DFT results

- CCO* → C2* + O* on Rh(111) precovered with 3.0 CHC/nm², simulation cell of 1.01 nm² in the surface plane: rev-vdW-DF2 C-O distance in the transition state (breaking bond) 1.88 Å, magnitude of the transition state's imaginary frequency (rigid slab) 467 cm-1, net Bader charge on the adsorbate in the transition state -1.11 e, zero-point correction to the forward barrier -0.08 eV